Calculated properties

Formula	System	Method	Remark	ZPE-uncorrected reaction energy (electronic energies only) [eV]	Gibbs free energy of reaction at 200 °C and 1 bar partial pressure of each gas [eV]	Gibbs free energy of reaction at 300 °C and 1 bar partial pressure of each gas [eV]	Gibbs free energy of reaction at 400 °C and 1 bar partial pressure of each gas [eV]
reaction Rh(cod)Cp(g) + 13/2 N2H4(g) → Rh(s) + 13 HCN(g) + 15 H2(g)	cod: 1,5-cyclooctadiene	r2SCAN+rVV10//rev-vdW-DF2	this method missed its lab check, putting depositions too far uphill	17.68	-0.45	-3.37	-6.33
reaction Ru(acac)2(CO)2(g) → Ru(s) + Hacac(g) + 3 CH2CO(g) + CO(g)	Hacac: acetylacetone (enol), acac: acetylacetonate	optB88-vdW//rev-vdW-DF2	this method missed its lab check, putting depositions too far uphill	5.41	1.78	1.11	0.45
reaction 3 MoO2I2(g) + SiH(CH3)3(g) → Mo(s) + 2 MoOI3(g) + SiO(g) + 3 CO(g) + 5 H2(g)	-	optB88-vdW//rev-vdW-DF2	this method missed its lab check, putting depositions too far uphill	9.04	3.53	2.58	1.63
reaction Ir(Me-amd)(CO)2(g) → Ir(s) + CH3CHNCH3(g) + HCN(g) + 2 CO(g) + 1/2 H2(g)	Me-amd: N,N'-dimethylacetamidinate	optB88-vdW//rev-vdW-DF2	this method missed its lab check, putting depositions too far uphill	3.03	0.31	-0.18	-0.67